Calculations on Ru (Fm3̄m) (under uniaxial strain perpendicular to (100), in-plane lattice parameters fixed) with r²SCAN yield a small-strain longitudinal modulus of 502 GPa.